formula & symmetry & system & theory & remark & result \\
\hline
amorphous SiO2 with 4.1 OH per nm² & - & etch step (*O)3SiF + CH2F2(g) → (*O)2SiF2 + *OCH2F (CH2F2 breaking the Si-O back bond), at the Si that starts bonded to F at 1.58, O at 1.60, O at 1.61 and O at 1.63 Å, whose 1.63 Å bond breaks, 1.45 nm² cell & rev-vdW-DF2//r2SCAN+rVV10 & not checked against measurements; one patch of a glass that a learned potential made; one site of one small amorphous model; the reference surface relaxed to a lower form; the surface is metastable, as it has a lower form & reactant adsorption energy (negative if bound) -0.36 eV; reaction energy from separated reactants to product -1.29 eV; energy of reaction from isolated reactants to product at the most favorable site sampled -1.44 eV \\
wurtzite-structure AlN with 6.25% cation-site occupancy by zirconium and 2.08% charge-compensating metal-site vacancies & - & (0001) epitaxial film, -1% biaxial strain, alloy modeled by one Al$_{44}$Zr$_3$N$_{48}$ SQS & HSE06 on r2SCAN+rVV10 geometries & this method missed its lab check & calculated bandgap energy (counting any defect levels) 3.7 eV \\
amorphous In-Ga-Zn oxide (In:Ga:Zn = 2:1:1) & - & O atom (bonded to 2 In and 1 Ga; 3.66 Å from the defect) at interstitial H (charge -1; as H on metal; nearest metals In at 1.9 Å, In at 2.0 Å, Ga at 3.2 Å, Ga at 3.3 Å and In at 3.3 Å) & r2SCAN meta-GGA & not checked against measurements; a learned potential made the glass; usually not the lowest form at this charge; without the cell's charged background, about 0.2 eV higher per unit of positive charge; with the core hole its sign may differ & O 1s binding energy shift in the initial-state approximation, relative to the O mean in the pristine film -0.35 eV; initial-state contribution to the O 1s binding energy shift, referenced to the same atom with no defect present -0.03 eV \\
CF3OCHF2 → CF3OCF2 + H (gas phase) & - & parent molecule: difluoromethyl trifluoromethyl ether & B2GP-PLYP-D3(BJ)//ωB97X-D3(BJ) & not checked against measurements & bond cleavage energy at 0 K 4.35 eV \\
non-crystalline Al$_2$O$_3$ with 7.2 surface OH groups per square nanometer & - & reaction [C6H5S]* + MoO2Cl2 → Cl* + [C6H5S]MoO2Cl at a full inhibitor layer of benzenethiol (bound by PhSH + OH* → C6H5S* + H2O; 2.7 per nm²), at a gas pressure of 10 Pa, in a 1.11 nm² simulation cell & transition-state theory on optB88-vdW//r2SCAN+rVV10 & not checked against measurements; one patch of a glass that a learned potential made; the slab has a lower form; with estimated vibrations & Arrhenius activation energy for desorption of the gaseous product at 400 °C 1.20 eV; log10 of the desorption rate constant of the gaseous product in s⁻¹ at 400 °C 9.3 \\
lanthanum iridium germanide (La$_2$Ir$_3$Ge$_5$) & Ibam & after r2SCAN structural relaxation, unit cell with c < a < b & HSE06 + Boltzmann transport with a constant relaxation time & the same calculation in r2SCAN missed its lab check on Hall coefficients for a constant mean free path & initial slope dρ_H/dB of the ordinary Hall resistivity for B ∥ a at 295 K (negative if electron-like) 4.40 ×10⁻¹⁰ m³/C; ordinary low-field Hall coefficient R$_H$ for B ∥ b at 295 K (negative for electrons) -3.02 ×10⁻¹⁰ m³/C; low-field ordinary Hall coeff. (295 K, B ∥ c, n-type negative) 15.4 ×10⁻¹⁰ m³/C; direction-averaged initial slope dρ_H/dB of the ordinary Hall resistivity at 295 K (negative if electron-like) 5.61 ×10⁻¹⁰ m³/C \\
amorphous InGaZnO4 of low density (4.75 g/cm³) & - & Ga atom (bonded to 4 O; 3.26 Å from the defect) at an O vacancy holding one H (charge +1; as H on metal; the missing O was bonded to 1 Ga and 2 Zn; nearest metals Ga at 1.8 Å, Zn at 2.1 Å, Zn at 2.8 Å, In at 3.1 Å and Ga at 3.7 Å) & r2SCAN meta-GGA & not checked against measurements; a learned potential made the glass; without the cell's charged background, about 0.2 eV higher per unit of positive charge; with the core hole its sign may differ & Ga 1s binding energy shift in the initial-state approximation, relative to the Ga mean in the pristine film 0.78 eV; initial-state contribution to the Ga 1s binding energy shift, referenced to the same atom with no defect present 0.12 eV \\
bare W(110) slab & - & F atom (in F5W; bonded to W) of the adsorbed product of the step WF6 → WF5* + F*, at a coverage of 0.88/nm² & r2SCAN ΔSCF on r2SCAN+rVV10 geometries & not checked against measurements; the product may have lower forms & F 1s CLS vs. W-bonded F in gas-phase WF$_6$ (WF of the adsorbate-free surface added) -5.45 eV; ΔBE_initial(F 1s) vs. F bonded to W in WF$_6$(g), with Φ of the adsorbate-free surface added -3.02 eV; final-state effect on the F 1s core-electron binding energy shift from F bonded to W in gaseous WF$_6$, with energy scales aligned by adding the adsorbate-free surface's work function -2.43 eV \\
Ti at the (11-21)[1-100] symmetric tilt grain boundary in hcp Ru & - & one solute atom per 0.84 nm² & RPBE & the same calculation in r2SCAN missed its lab check & E$_{seg}$ at the most favorable segregation site, relative to a substitutional site in bulk Ru (negative if bound) -0.39 eV \\
free-standing (001)-cut membrane of rutile-structured SnO$_2$ (P42/mnm) comprising 8 cationic layers & - & adsorbate-free & r2SCAN+rVV10 & this method missed its lab check & relative change in interlayer spacing from the bulk value for cation layers 1 and 2 (layer 1 at the surface, mean of the two faces) -21.6 %; relative change in interlayer spacing from the bulk value for cation layers 2 and 3 (layer 1 at the surface, mean of the two faces) 14.3 %; relative change in interlayer spacing from the bulk value for cation layers 3 and 4 (layer 1 at the surface, mean of the two faces) -9.2 %; relative change in interlayer spacing from the bulk value for cation layers 4 and 5 (layer 1 at the surface, mean of the two faces) 8.2 % \\
gas-phase formation of Mo(CH$_3$O)Cl$_4$ and HCl from MoCl$_5$ and CH$_3$OH by protonolysis & - & - & transition-state theory with Eckart tunneling on PBE0-D3(BJ)//ωB97X-D3(BJ) & the same calculation in ωB97M-V missed its lab check on rates & log10(k$_∞$/cm³ molecule⁻¹ s⁻¹) at 100 °C -14.7; log10(k$_∞$/cm³ molecule⁻¹ s⁻¹) at 200 °C -14.6; log10(k$_∞$/cm³ molecule⁻¹ s⁻¹) at 300 °C -14.5; log10(k$_∞$/cm³ molecule⁻¹ s⁻¹) at 400 °C -14.4 \\
gaseous GeMe(NMe2) & - & name: (dimethylamido)(methyl)germanium & binary-encounter-Bethe (BEB) theory on Hartree-Fock orbitals with an ωB97M-V threshold & not checked against measurements & electron-impact ionisation rate coefficient for Maxwellian electrons at kT = 2 eV 6.9e-16 m³/s; electron-impact ionisation rate coefficient for Maxwellian electrons at kT = 3 eV 4.3e-15 m³/s; electron-impact ionisation rate coefficient for Maxwellian electrons at kT = 5 eV 2.3e-14 m³/s; electron-impact ionisation rate coefficient for Maxwellian electrons at kT = 10 eV 1.1e-13 m³/s \\
Mo & Im$\bar{3}$m & under uniaxial strain perpendicular to (110), in-plane lattice parameters fixed & r2SCAN meta-GGA & - & relative change in volume ΔV/V$_0$ under 18% tensile strain 18.0 % \\
atomic silicon overlayer on the copper (111) surface & - & surface cell area 0.9 nm² & rev-vdW-DF2 & lies above a mixture of thinner and denser layers in rev-vdW-DF2 & Φ at 11.1 adsorbates per nm² 4.74 eV; average QTAIM (Bader) charge per adsorbate at 11.1 nm⁻² 0.08 e \\
gas-phase reaction B(OEt)3 + H2O → B(OH)(OEt)2 + EtOH & - & - & PBE0-D3(BJ) & not checked against measurements & ΔrH(298 K) 5.0 kJ mol⁻¹; reaction entropy ΔS$_r$ (298 K, 1 bar) 34 J/(mol K) \\
free pair of neutral copper and tungsten atoms & - & pair energy minus the sum of the isolated-atom energies, lowest state found & scalar-relativistic MP2 & not checked against measurements & interatomic potential at 0.35 Å 7598.4 eV; interatomic potential at 0.7 Å 737.2 eV; interatomic potential at 0.8 Å 413.1 eV; interatomic potential at 0.9 Å 241.6 eV \\
Mo/N-terminated β-Mo$_2$N(001) with adsorbed Mo(NH$_3$)Cl$_2$ & - & - & r2SCAN+rVV10//rev-vdW-DF2 & the same calculation in rev-vdW-DF2 missed its lab check & formation energy referenced to solid Mo and gas-phase HCl, NH$_3$ and H$_2$ -4.30 eV \\
gas-phase ion-pair formation e⁻ + GeMe2(tBu) → GeMe2⁻ + tBu⁺ + e⁻ & - & - & ωB97M-V//ωB97X-D3(BJ) & not checked against measurements & E$_{th}$ (thermochemical, 0 K) 7.80 eV \\
Si(100)-(2×1), with one H on each dimer atom & - & B atom (in B2H5; bonded to 4 H and B) of the adsorbed product of the step Si-H* + B2H6 → Si-B2H5* + H2, coverage 0.85 per nm² & r2SCAN on r2SCAN+rVV10 geometries & the product may have lower forms & B Bader charge (ground state) 1.81 e \\
short-circuited metal-ferroelectric-metal capacitor of P4mm KNbO$_3$(001) with SrO-terminated SrMoO$_3$(001) as the metal & - & monodomain ferroelectric of 17 cation planes with NbO$_2$ terminations, cubic-perovskite-type SrMoO$_3$ epitaxially strained to it, atomically sharp interfaces & HSE06 band edges on the r2SCAN+rVV10 line-up & this method missed its lab check; sensitive to the k-mesh; carriers spilled into the film in r2SCAN+rVV10, so barriers and fields reflect a pinned band edge, not the interface; rough, as the potential in the film isn't linear & n-type SBH (polarization away from the interface) -0.16 eV; electron Schottky barrier height with polarization pointing toward the interface -0.15 eV; Φ$_p$ (P pointing away from the interface) 3.04 eV; hole Schottky barrier height with polarization pointing toward the interface 3.04 eV \\
Si$_3$N$_4$ (amorphous, surface NH$_2$: 4.3 nm⁻², surface NH: 4.3 nm⁻²) & - & etch step (*N)3Si(NH2) + H2O(g) → (*N)3Si(OH) + NH3(g) (H2O replacing NH2), surface Si with pre-reaction bonds to N of 1.72, 1.75, 1.77 and 1.77 Å, of which the 1.72 Å one breaks, lateral cell area 1.16 nm² & HSE06-D3(BJ)//r2SCAN+rVV10 & not checked against measurements; its edge-sharing tetrahedra may be unusually reactive; one patch of a glass that a learned potential made; one site of one small amorphous model; the surface is metastable, as it has a lower form & E(separated products) − E(separated reactants) -0.49 eV; reaction energy from separated reactants to adsorbed products -0.73 eV; desorption energy E$_{des}$ of the volatile product 0.24 eV \\
dissociative attachment process e + InH$_2$Cl → Cl⁻ + InH$_2$ in the gas phase & - & - & r2SCAN-D4//ωB97X-D3(BJ) & not checked against measurements & E$_{th}$ (thermochemical, 0 K) 0.60 eV \\
non-crystalline TiO$_2$ with 4.1 surface OH groups per square nanometer & - & reaction Hf(OtBu)4 → Hf(OtBu)3* + OtBu* (Hf(OtBu)4 = tetrakis(tert-butoxo)hafnium), at a gas pressure of 10 Pa, in a 1.46 nm² simulation cell & transition-state theory on rev-vdW-DF2//r2SCAN+rVV10 & this method missed its lab check on sticking probabilities; crowded by its periodic images; one patch of a glass that a learned potential made; the product can fall back, so it assumes a further step that takes 1 s; the product is barely a minimum & log10 of the net turnover frequency in s⁻¹ at 150 °C, neglecting competing reactions -2.6; log10 of the net turnover frequency in s⁻¹ at 250 °C, neglecting competing reactions -2.1; log10 of the net turnover frequency in s⁻¹ at 350 °C, neglecting competing reactions -4.0; log10 of the net turnover frequency in s⁻¹ at 450 °C, neglecting competing reactions -5.8 \\
SiO$_2$ on polar 4H-SiC surfaces & - & C atom (bonded to 1 N at 1.54 Å and 3 Si at 1.90 to 1.94 Å; bonded to the added N; 3.7 Å into the 4H-SiC from the interface at the Si face (0001) of 4H-SiC) at a C vacancy with 3 N in place of 3 Si beside it (charge -3; 3.8 Å into the 4H-SiC from the interface at the Si face (0001) of 4H-SiC) in a stack & PBEsol ΔSCF on HSE06 geometries & atoms' shifts narrowly missed their lab check; one small model of the interface; includes a wider rearrangement of the stack; atoms move off their sites & E$_B$(C 1s, with defect) − E$_B$(C 1s, same atom without defect) 0.38 eV; initial-state term of ΔE$_B$(C 1s) relative to the same atom in the defect-free model 0.43 eV; screening part of the defect-induced C 1s core-level shift (same atom, with vs. without the defect) -0.05 eV \\
(110) surface of tetragonal (P42/nmc) ZrO2 & - & indexed on the primitive cell, bare, lowest termination found & r2SCAN+rVV10 & not checked against measurements & surface energy 1.98 J/m² \\
CH$_3$C(CH$_2$)(CH$_3$)N on (110)-oriented tetragonal MoSi$_2$ with a mixed Mo/Si terminating layer & - & - & rev-vdW-DF2 & - & smallest bond length between C of the adsorbate and Mo of the surface 2.28 Å; smallest bond length between N of the adsorbate and Si of the surface 1.83 Å; smallest bond length between N of the adsorbate and Mo of the surface 2.40 Å; d$_{max}$(C-C) within the adsorbate 1.54 Å; d(C–N) in the adsorbate 1.53 Å \\
CuAu-ordered Ga$_{0.5}$Al$_{0.5}$As & P$\bar{4}$m2 & Co replacing Al, ordered phase of the alloy & DD-RSH-CAM & this method missed its lab check & highest stable charge state 0.00 e; lowest stable charge state q -1 e \\
gas-phase reaction MoO2Br2 + SiH(NH2)3 → MoH(O)(OSi(NH2)3)Br2 & - & second reactant: a molecular model of a hydride on nitride; surface modeled: silicon nitride & ωB97M-V//ωB97X-D3(BJ) (ωB97X-V for some structures) & another of the model's groups binds in the highest saddle, which may lie too low & Eckart tunnelling factor κ at 100 °C for the highest TS 1; Eckart tunnelling factor κ at 200 °C for the highest TS 1; Eckart tunnelling factor κ at 300 °C for the highest TS 1; Eckart tunnelling factor κ at 400 °C for the highest TS 1 \\
thermal ALD of TiSi2 on Si-terminated C49-TiSi2(021) (axes a < c < b) from Ti(N(CH3)2)4, then SiH4, then H2 & - & doses: 10 Pa for 2 s then 100 Pa for 10 s then 100 Pa for 10 s, with 5 s purges & a mean-field microkinetic model on RPBE//rev-vdW-DF2 (worse than guessing on published processes) & this model missed its lab check; the model has no sink for the precursor's carbon, so any that stays limits growth; no growth of TiSi2; that may be false, as this functional puts deposition too far uphill; not yet steady & net growth per cycle (GPC) of Si at 300 °C 0.017 atoms/nm²; net growth per cycle (GPC) of Ti at 300 °C 0.00 atoms/nm²; net growth per cycle (GPC) of Si at 400 °C 0.00 atoms/nm²; net growth per cycle (GPC) of Ti at 400 °C 0.00 atoms/nm² \\
reaction Al(C2H5)(acac)* → Al(acac)* + C2H5* on Al-terminated θ-CuAl2(001) & - & acac: acetylacetonate & RPBE//rev-vdW-DF2 & this method puts whole depositions too far uphill; the surface itself rearranges & reaction energy with each species adsorbed separately 0.88 eV \\
gas-phase reaction ZrCl3(Me-amd) → ZrCl2(Me-amd) + Cl & - & Me-amd: N,N'-dimethylacetamidinato & a collision-limit estimate on r2SCAN-D4//PBE0-D3(BJ) & not checked against measurements & upper-limit estimate of log10(k$_∞$ / s⁻¹) at T = 200 °C -35.0; upper-limit estimate of log10(k$_∞$ / s⁻¹) at T = 300 °C -26.0; upper-limit estimate of log10(k$_∞$ / s⁻¹) at T = 400 °C -19.7 \\
amorphous indium zinc oxide with an atomic In:Zn ratio of 1:5 & - & In atom (bonded to 5 O; 3.91 Å from the defect) at interstitial H (charge -1; as H on metal; nearest metals Zn at 1.7 Å, Zn at 1.7 Å, In at 2.7 Å, In at 3.0 Å and Zn at 3.0 Å) & r2SCAN meta-GGA & not checked against measurements; a learned potential made the glass; usually not the lowest form at this charge; without the cell's charged background, about 0.2 eV higher per unit of positive charge; with the core hole its sign may differ & In 1s binding energy shift in the initial-state approximation, relative to the In mean in the pristine film -0.08 eV; initial-state contribution to the In 1s binding energy shift, referenced to the same atom with no defect present 0.08 eV \\